Computed values

Formula & Space group & System & Method & Remark & Core-level Sr 3d binding-energy shift (relative to the perfect crystal) [eV] \\
\hline
tetragonal SrTiO3 & I4/mcm & La on Sr's site, charge +1, atom: Sr with 12 O at 2.64 to 2.90 Å, 3.9 Å from the defect & HSE06 ΔSCF on r2SCAN geometries & such values missed their lab check, which had only other elements & -0.07 \\